Simulation summary

formula, system, theory, remark, band position (harmonic approximation) [cm⁻¹]
a-SiO2 surface at a coverage of 4.1 OH/nm², "band of the antisymmetric Si-O stretch of O bonded to C and Si (mixed with the skeletal bend at Si bonded to C and three O; O-C stretch of CH3 bonded to O; one mode per cell) at the reacting site after the step O-H* + Si(nPr)(OMe)3 → O-Si(nPr)(OMe)2* + MeOH, slab model with a cell area of 1.5 nm²", rev-vdW-DF2, "such values missed their lab check in r2SCAN+rVV10; one small patch, and a learned potential made the glass; the product may have lower forms", 806